Simulation summary

HSE06 on r2SCAN geometries run on amorphous indium zinc oxide with an atomic In:Zn ratio of 1:3, In atom (bonded to 5 O at 2.05 to 2.32 Å), defect-free, quenched sample 7 (remark: such values missed their lab check, which had only other elements; a learned potential made the glass) finished: ¹¹⁵In C_Q = -210 MHz
r2SCAN+rVV10 run on Ge(111), with one Cl on each top Ge atom, after adsorbing 1.6 O per nm², reaction O(g) → O(surface), 1.25 nm² cell (remark: this method missed its lab check on metals; a rebuilt layer, which a real surface needn't reach) finished: mean reaction energy between zero coverage and this coverage = -4.72 eV
DD-r2SCAN run on beta-Ga2O3 (C2/m), Be on Ga's site next to Mg on Ga's site, in its lowest form at each charge (remark: not checked against measurements) finished: relaxation volume in charge state -1 with the Fermi level at the valence band maximum = -2.7 Å^3, relaxation volume in charge state -1 with the Fermi level at the conduction band minimum = -9.9 Å^3
PBEsol ΔSCF on r2SCAN+rVV10 geometries run on amorphous InGaZnO4 with 6.9 OH per nm², surface O atom (bonded to Ga and In, and to Ta of the adsorbate; 0.4 Å below the adsorbate-free surface's top heavy atom) beside the adsorbed product of the step O-Ta(NtBu)(NEt2)2* + H2O → O-Ta(NtBu)(NEt2)(OH)* + HNEt2 (earlier: Ta(NtBu)(NEt2)3 binds at O-H and loses NEt2 as HNEt2), coverage 0.86 per nm² (remark: its lab check passed, but had no case like this; one small patch, and a learned potential made the glass; the surface is metastable, as it has a lower form; the product may have lower forms) finished: O 1s core ionization energy (relative to the vacuum level of the surface with no adsorbate, calibrated using one experimental peak) = 535.21 eV, O 1s core-level shift with respect to the substrate line = 0.56 eV
PBEsol run on CoAl (Pm-3m), in compression along [100], other stresses relaxed finished: true stress in compression at 0.8% strain = 1.96 GPa, true stress in compression at 2% strain = 5.41 GPa, true stress in compression at 4% strain = 11.9 GPa, true stress in compression at 6% strain = 19.5 GPa
PBE0-D3(BJ)/SMD//B3LYP-D4 run on HF₂⁻ attack on the Si-C bond of SiF₃-CH=CH₂ in water, a cluster model of pristine or plasma-treated low-k dielectric, 3 further explicit waters, etchant at 1 mol/L, associative path (remark: this method missed its lab check) finished: Gibbs free energy of the reactant complex relative to the separated reactants at 25 °C = 29.1 kJ/mol, G_rel of the 1st intermediate (adduct, T = 25 °C, referenced to separated reactants) = -3.2 kJ/mol, G(TS2) − G(separated reactants) for the Si–F bond-forming and H-transfer step at 25 °C = 31.8 kJ/mol, ΔG(IM2) relative to isolated reactants (adduct, T = 25 °C) = 22.7 kJ/mol, Gibbs energy of the third transition state relative to the separated reactants (Si-C breaking and H transfer, 25 °C) = 81.2 kJ/mol, ΔG of the product complex vs. separated reactants (25 °C) = -113.0 kJ/mol
r2SCAN run on amorphous In-Ga oxide (In:Ga = 1:5), O atom (bonded to 1 In and 2 Ga; 3.76 Å from the defect) at interstitial H (charge +1; as a hydroxyl; nearest metals Ga at 2.4 Å, Ga at 2.5 Å, In at 2.5 Å, Ga at 2.7 Å and Ga at 3.3 Å) (remark: such values missed their lab check; a learned potential made the glass) finished: electric quadrupole coupling constant C_Q of the O-17 nucleus = 5.36 MHz, η (EFG) = 0.87
r2SCAN ΔSCF on HSE06 geometries run on non-crystalline Al₂O₃ layer over a non-crystalline InGaZnO₄ underlayer, added S atom (bonded to 3 O at 1.51 to 1.61 Å; 2.3 Å into the amorphous InGaZnO4 from the interface) at an O vacancy with added S (charge +6; 2.3 Å into the amorphous InGaZnO4 from the interface) in a stack (remark: atoms' shifts narrowly missed their lab check; one small model of the interface; includes a wider rearrangement of the stack; an unsure alignment; atoms move off their sites; the passivant doesn't stay bonded at the defect) finished: S 2p3/2 core-level binding energy referenced to the a-InGaZnO₄ VBM (calibrated against one experimental line) = 167.10 eV
r2SCAN+rVV10 run on otherwise bare AlN(112̄0) surface, reaction NH3(g) + Cl* → NH2* + HCl(g) (exchange with a surface group; the molecule's H atom bonds to the surface group's Cl atom, and the rest of the molecule stays on the surface) at a surface Al atom, a neighbouring N bears H, 1.07 nm² cell (remark: not checked against measurements; a lower path may exist; no saddle was found) finished: activation energy Ea measured from the adsorbed state = 2.81 eV
rev-vdW-DF2 run on bare m-ZrO₂(1̄11) surface, ordered monolayer of the amine C6H7N (R-NH2 → RNH2*, R = phenyl), 2.25 molecules per nm², 1 per cell (remark: this kind of calculation missed its lab check) finished: monolayer height, measured from the uncoated surface's highest atom to the molecules' highest atom with H omitted = 3.1 Å
DD-PBE0 on HSE06 geometries run on HfZrO4 (Pc), Si on Hf's site next to W on Hf's site, polar orthorhombic phase, Hf and Zr in alternate (001) planes, charge +1, spin 1/2, about C1 symmetry, nucleus: Hf with 7 O at 2.02 to 2.29 Å, 3.75 Å from the atom with the most spin finished: net spin within the atom's Voronoi cell = 0.004 electrons
HSE06 run on polar orthorhombic HfO₂ (Pca2₁), Ta_Hf–Hᵢ, charge -3, spin 1/2, about C1 symmetry, nucleus: Ta with 1 H at 1.79 Å and 6 O at 2.11 to 2.35 Å, part of the defect and with the most spin (remark: transition-metal guests' couplings missed their lab check; the electron may be partly the host's own; the orbital term is left out, and may be large; the isotropic part lacks core polarization; in a test radical the isotropic part was over 25% off the all-electron value) finished: dipolar hyperfine coupling constant of ¹⁸¹Ta (T in A∥ = a_iso + 2T) = 49.0 MHz
rev-vdW-DF2//r2SCAN+rVV10 run on adsorbate-free Ag(111), etch step CCl4(g) → CCl3 (on 1 Ag) + Cl (on 3 Ag) (CCl4 breaking its C-Cl bond), 1.15 nm² cell (remark: not checked against measurements) finished: E_ads before reaction (negative = bound) = -0.37 eV, E(product) − E(separated reactants) = -1.31 eV
ωB97M-V//ωB97X-D3(BJ) run on gas-phase dissociative electron attachment e⁻ + Mg(EtCp)(OH) → Mg(OH) + EtCp⁻ (remark: not checked against measurements) finished: thermodynamic threshold energy at 0 K = 1.82 eV
r2SCAN-D4/SMD//B3LYP-D4 run on acid hydrolysis of the Si–N bond of SiF₂-NH in the SiF₂NH(SiH₂NH) ring (silicon nitride cluster model) with H₃O⁺ in aqueous solution, 3 further explicit waters, etchant at 1 mol/L, direct path with no adduct (remark: this method missed its lab check) finished: Gibbs free energy of the reactant complex relative to the separated reactants at 25 °C = 30.1 kJ/mol, ΔG of the product complex vs. separated reactants (25 °C) = -113.2 kJ/mol
HISS run on antiferrodistortive TiSrO₃, Ni_Ti defect, net spin 1 μB at charge -1 and 2 μB at charge -2 (remark: one charge is never the lowest (negative U); depends on the cell's size; may include a distortion of the host itself; this method missed its lab check) finished: E(−1/−2) - E_VBM = 1.06 eV, E_CBM - E(−1/−2) = 3.00 eV
LAK ΔSCF on r2SCAN geometries run on amorphous Al2O3 between TiN(001) electrodes, Al atom (bonded to 3 O at 1.84 to 1.87 Å; 1.6 Å from the defect's centre; 3.6 Å into the amorphous Al2O3 from the electrode's outer plane) at an O vacancy (2.2 Å into the amorphous Al2O3 from the electrode's outer plane) in a stack (remark: atoms' shifts narrowly missed their lab check; one small model of the interface; the stack has a lower, rebuilt form; the frozen core made Al's shifts 12% off in test molecules) finished: XPS binding-energy shift of Al 2p from the same atom's defect-free value = -1.14 eV
r2SCAN+rVV10 run on clean Si(001)-2×1 with −1.5% in-plane biaxial strain, neutral S atom on Si's site, 2.29 nm² cell finished: average bond length between S in the outermost atomic layer and its host neighbors = 2.33 Å, avg. S-host bond length (S in atomic layer 2) = 2.38 Å, average S–host bond length, third atomic layer, between dimer rows = 2.47 Å, mean nearest-neighbour S–host distance in the ninth atomic layer = 2.43 Å
RPBE//rev-vdW-DF2 run on the reaction Mo(NH2)(PF3)4* → Mo(NH)(PF3)4* + H* on Mo/N-terminated β-Mo2N(001) finished: transition-state energy relative to the adsorbed reactant = 1.23 eV
RPBE//r2SCAN+rVV10 run on HfF₄ surface with (100) orientation, ligand transfer F* + HCOOH → HCOO* + HF, which hands HCOO to a top Hf atom (originally bonded to 6 F), 1.52 nm² cell (remark: r2SCAN+rVV10 missed its lab check on barriers; the product has a lower form) finished: max_(i<j) (Ej − Ei) along the reaction path, including desorption = 1.37 eV
RPBE on r2SCAN geometries run on TiTaN2 (I41/amd), Be migration by the vacancy mechanism, an ordered alloy, on N's site, paired with a vacancy of N (remark: the same calculation in r2SCAN missed its lab check; diffusion in real samples may be far faster) finished: diffusion activation energy at the equilibrium vacancy concentration, N₂ reference = 3.44 eV
r2SCAN on HSE06 geometries run on zircon (ZrSiO₄), P_Si–P_Si, charge +1, spin 1/2, about Cs symmetry, nucleus: Si with 4 O at 1.61 to 1.63 Å, 3.65 Å from the atom with the most spin, mean of 2 alike (remark: this charge is never the stable one; the isotropic part lacks core polarization) finished: Si-29 contact hyperfine constant = -0.79 MHz, ²⁹Si anisotropic hyperfine parameter b (with A∥ = a + 2b) = -0.58 MHz
r2SCAN run on Ru (P6₃/mmc), interstitial H paired with F sitting off-centre in the Ru vacancy, 96-site supercell, 2.04 Å apart, sharing no host neighbours, F beside 4 Ru, H beside 3 Ru (remark: not checked against measurements; may include binding to the vacancy beside F; the interaction reaches far, so further shells and periodic images may matter) finished: pair binding energy (positive when binding is favorable) = 0.295 eV
r2SCAN + Landauer transport run on Si-terminated fluorite CoSi2(111) / 4 atomic planes of hcp Ti(0001) / Si-terminated fluorite CoSi2(111) junction, listed from the bottom up, matched at 7:12:7 surface cells, strained by up to 1.5%, each crystal's close-packed rows turned from the last one's by 11° then 11°, the two leads aligned (remark: this method missed its lab check on sharp joins of pure metals; an idealized interface; a layer is distorted or partly rebuilt) finished: specific resistance of the spin-up channel = 9.27 fΩ m², RA_↓ = 9.39 fΩ m²